Simulation summary

Task: estimate the r²SCAN+rVV10 result for a C atom (in C4H10AlO; bonded to 3 H and Al) of the adsorbed product of the step O-H* + AlMe2(OiPr) → O-AlMe(OiPr)* + CH4 on amorphous HfO₂ with 6.7 OH groups/nm² (areal coverage of 0.84 per square nanometer) (remark: one small patch, and a learned potential made the glass; the product may have lower forms).
Answer: shortest bond length C-H 1.09 Å, longest bond length C-H 1.10 Å, bond length C-Al 1.95 Å and height above the adsorbate-free surface's top heavy atom 1.0 Å

Task: estimate the PBEsol result for an individual Cl atom on the (0001) surface of Zr (remark: the same calculation in r2SCAN+rVV10 missed its lab check on barriers).
Answer: hopping diffusion barrier in the easiest direction 0.137 eV